Simulation summary

According to r2SCAN+rVV10, Bi1 Nd2 Sb1 (R-3m) has a density of 7.75 g/cm³, an energy above competing phases of 0 meV/atom and a states at Fermi level of 0.12 per eV per atom. At the r2SCAN level, Fe3 Ni12 Zn1 (Im-3m) shows a density of 8.94 g/cm³, an energy above competing phases of -2 meV/atom, a cohesive energy of 4.59 eV/atom and a states at Fermi level of 0.47 per eV per atom. At the r2SCAN level, Al1 Cu2 In1 S3 Se1 (P1) shows a density of 4.49 g/cm³, an energy above competing phases of 25 meV/atom and a cohesive energy of 3.91 eV/atom. At the r2SCAN+U level, IrV3O9 (C2/c) shows a density of 4.07 g/cm³ and an energy above competing phases of 17 meV/atom. According to r2SCAN+rVV10, Au2 O10 Se3 (Cmc21) has a density of 6.03 g/cm³, an energy above competing phases of 8 meV/atom and a cohesive energy of 3.48 eV/atom. At the r2SCAN level, In1 O6 Sb1 Zn2 (R3) shows a density of 6.79 g/cm³, an energy above competing phases of 13 meV/atom and a cohesive energy of 4.17 eV/atom. According to r2SCAN, B1 Sc4 Se3 (Cmmm) has a density of 4.63 g/cm³, an energy above competing phases of 32 meV/atom, a cohesive energy of 5.30 eV/atom and a states at Fermi level of 0.28 per eV per atom. According to r2SCAN, Ba3 O9 Ru2 Zr1 (P63/mmc) has a density of 6.77 g/cm³, an energy above competing phases of 6 meV/atom, a cohesive energy of 5.90 eV/atom and a states at Fermi level of 0.28 per eV per atom.